When Ag solute atom in the Σ7 (321)/[-111] symmetric tilt GB in face-centred cubic Ir (substituting for Ir 3.5 Å from the boundary plane, one solute atom per 0.83 nm²) is calculated with r2SCAN (remark: this method missed its lab check), the E_seg relative to a substitutional site in bulk Ir (negative if bound) is -0.31 eV.